Simulation summary

gaseous YH(vinyl)2 (name: hydridodivinylyttrium) was studied in ωB97M-V without VV10//ωB97X-D3(BJ), where its magnitude of the dipole moment equals 1.73 D.